(010)-oriented orthorhombic Pt5NiGe3 surface [Amm2], film thickness 5.8 Å; r2SCAN; work function 5.08 eV
(010)-oriented monoclinic W2Mo2Co surface [Cm], film thickness 4.7 Å; PBEsol; density of states within about 0.2 eV of the Fermi level 1.278 states/eV per atom; spin polarisation near the Fermi level -13.03 %; largest spin moment on one atom 0.882 μB
PbSn3Te4 [Cmmm], Sb substituting for Te (next to 2 Pb and 4 Sn), 1 in 16; HSE06; computed gap between filled and empty levels 0.000 eV
YPdAuIn [F-43m], (110) surface, 4.8 Å film; HSE06; work function 3.53 eV
orthorhombic ScMnRh6 [Pmmm]; r2SCAN+rVV10; density of states within about 0.4 eV of the Fermi level 0.986 states/eV per atom; largest spin moment on one atom 3.853 μB
orthorhombic Rb2CaSn [Cmcm]; PET-OMAD-S (machine-learned potential); elastic Debye temperature 91.26 K
cubic Mg2NH [Fd-3m]; optB88-vdW; mean electron effective mass 0.41 m_e
(010)-oriented orthorhombic AgCoF4 surface [Cmmm], film thickness 3.6 Å; r2SCAN (remark: not the ground state); surface energy 0.24 J/m2
tetragonal ZrRhAl5 [P4/mmm], neutral Rh-on-Zr antisite, 28-atom cell, chemical potentials of the pure elements; OFR2 (remark: doubtful: it includes the strain energy of another functional's geometry); formation energy 1.19 eV
In4PAsSb2 [P-4m2], neutral As-on-P antisite, 32-atom cell, from the pure elements; MS0 (remark: doubtful: it includes the strain energy of another functional's geometry); formation energy -0.18 eV
(110)-oriented tetragonal Ir3PtGa4 surface [P4/mmm], film thickness 10.3 Å; HISS (remark: doubtful: it includes the strain energy of another functional's geometry); surface energy 1.81 J/m2
hexagonal Ti3Ni2Au3 [P-62m], Pt dopant on an Au site, 1 of 9 replaced; rev-vdW-DF2; density of states within about 0.4 eV of the Fermi level 0.889 states/eV per atom